Crystal, Symmetry, Case, Method, Seebeck coefficient S at 300 K and zero doping [uV/K]
Ba2Sr4Ge3N4, #68, "temperature: 300, bands: hse06", "Boltzmann transport at a constant relaxation time (r2SCAN's bands fitted to HSE06's, with spin-orbit coupling)", 154
La2ScCu3Sb4, I-42d, "temperature: 300, bands: hse06", "Boltzmann transport at a constant relaxation time (r2SCAN's bands fitted to HSE06's, with spin-orbit coupling)", -52